{"formula": "Ag2CdSnSe2Te2", "sg": "C2", "xc": "DFT (PBEsol)", "average volume per atom [A^3/atom]": 30.0}
{"formula": "AlAg3Cu4", "sg": "No. 25", "xc": "PET-OMat-S (machine-learned potential)", "average volume per atom [A^3/atom]": 14.4}